NaKAuP (space group Ama2, orthorhombic) by DFT (PBEsol) (remark: doubtful) -> low-frequency dielectric constant 19.1
CaLaAgGa (space group F$\bar{4}$3m, cubic) by DFT (LDA) -> average volume per atom 24.1 Å³/atom
Mg2Zr3In3 (space group C222) by vdW-DF2 -> heat of formation 0.01 eV/atom
Ga$_4$P$_2$BiSb (space group P$\bar{4}$m2, tetragonal) by r²SCAN+rVV10 (remark: doubtful: it includes the strain energy of another functional's geometry) -> heat of formation -0.19 eV/atom
NbWMo2 (space group F-43m) by PET-OMAD-S (machine-learned potential) -> bulk modulus B$_0$ 242 GPa
Ca$_2$MgSe$_3$ (space group Immm, orthorhombic) by rev-vdW-DF2 (remark: doubtful) -> average electron effective mass 0.41 m₀
Ag$_2$Ni$_5$ (space group I4/mmm, tetragonal) by DFT (r2SCAN) (remark: doubtful) -> second-order elastic constant C$_{44}$ 74.81 GPa, Poisson's ratio (Voigt–Reuss–Hill average) 0.342, polycrystalline P-wave velocity 4.989 km/s, transverse wave speed c$_T$ in a polycrystalline solid 2.442 km/s, θ$_D$ from elastic constants 352.3 K
MgAu$_4$Sn (space group F$\bar{4}$3m, cubic) by DFT (LDA) (remark: without LO-TO splitting) -> highest optical phonon frequency at Γ 262 1/cm
Sr$_4$As$_2$HBr (space group R$\bar{3}$m, rhombohedral) by DFT (PBEsol) -> average volume per atom 29.0 Å³/atom
TaMoW$_2$ (space group Fm$\bar{3}$m, cubic) by DFT (PBEsol) (remark: doubtful: two programs disagree under PBEsol) -> EPC constant λ 0.261
tetragonal perovskite lead titanium oxide, under uniaxial strain of +1% in the [100] direction by DFT (r2SCAN) -> energy relative to the unstrained structure 0.517 meV/atom, axial stress under uniaxial loading (tensile positive) 1.258 GPa
HfSiC$_2$ (space group P6$_3$mc, hexagonal) by DFT (r2SCAN) -> average electron effective mass 0.35 m₀
ZrTi$_2$AlB (space group P4/mmm, tetragonal) by DFT (r2SCAN) -> softest optical mode frequency at q = 0 (negative if unstable) 166.7 1/cm
In3Ga2P5 (space group Imm2) by DFT (PBEsol) (remark: doubtful) -> low-frequency dielectric constant 13.9
Al$_5$As$_4$Sb (space group R3m, rhombohedral) by GFN1-xTB (tight binding) -> average volume per atom 22.4 Å³/atom
In$_2$ZrN$_2$ (space group R$\bar{3}$m, rhombohedral) by rVV10 -> average electron effective mass 2.04 m₀
Mo$_2$W$_2$Se$_7$S (space group Cm, monoclinic) by r²SCAN+rVV10+SOC -> calculated smallest direct gap 0.961 eV
potassium hexachloroplumbate(IV) (space group P$\bar{3}$m1, trigonal) by DFT (r2SCAN) (remark: without LO-TO splitting) -> highest optical phonon frequency at Γ 278 1/cm
PoGa$_2$S$_4$ (space group I4/m, tetragonal) by DFT (LDA) (remark: without LO-TO splitting) -> highest optical phonon frequency at Γ 401 1/cm
TiAl$_4$ (space group I4/m, tetragonal) by hybrid DFT (HSE06) -> average volume per atom 16.0 Å³/atom
B20 cobalt monosilicide, under uniaxial strain of -2.4% in the [110] direction by DFT (r2SCAN) -> ρ$_{calc}$ 6.939 g/cm3, mean nearest-neighbour distance 2.279 Å, minimum first-shell distance around Si 2.268 Å, longest Si bond length in the first coordination shell 2.728 Å, mean lateral strain ε$_{lat}$ 0.677 %; vs expt.: unstrained CoSi (P213): density = 6.56 g/cm³ (300 K)
NbWSnP (space group Imm2) by DFT (PBEsol) -> electron-phonon resistivity at 300 K 21.4 μΩ·cm
FrCsAgInCl$_6$ (space group F$\bar{4}$3m, cubic) by PBEsol+SOC -> calculated smallest direct gap 0.781 eV
CdHgSTe (space group R3m, rhombohedral), (10$\bar{1}$0) in-plane biaxial strain of -1.2% by DFT (r2SCAN) -> average volume per atom 30.0 Å³/atom
ZrSSe (space group C2/m, monoclinic) by DFT (LDA) (remark: doubtful: it includes the strain energy of another functional's geometry) -> heat of formation -1.48 eV/atom
MgAg2SiSe4 (space group I-42m), +3% uniaxial strain along [001] by hybrid DFT (HSE06) -> average volume per atom 25.5 Å³/atom
SrCaBr$_2$ (space group R$\bar{3}$m, rhombohedral) by DFT (LDA) (remark: without LO-TO splitting) -> highest optical phonon frequency at Γ 188 1/cm
B$_5$N$_2$P$_2$As (space group I$\bar{4}$m2, tetragonal), under uniaxial strain of -1% in the [001] direction by DFT (PBEsol) -> energy relative to the unstrained structure 1.191 meV/atom, axial stress under uniaxial loading (tensile positive) -3.845 GPa
LuInTa$_2$O$_8$ (space group Cm, monoclinic) by LC-ωPBE -> calculated band gap 11.18 eV
Rb$_2$PdAsP (space group P2$_1$/m, monoclinic), (001) in-plane biaxial strain of +2.4% by DFT (PBEsol) (remark: doubtful) -> one-third of the trace of the high-frequency dielectric tensor 7.397, zero-frequency electronic refractive index (directional average) 2.720
Cd$_4$MnSeTe$_4$ (space group R3m, rhombohedral) by hybrid DFT (HSE06) (remark: not the ground state) -> average volume per atom 33.5 Å³/atom
Ag$_3$AlIn$_2$Te$_6$ (space group C2, monoclinic) by SevenNet-0 (machine-learned potential) (remark: without LO-TO splitting) -> highest optical phonon frequency at Γ 283 1/cm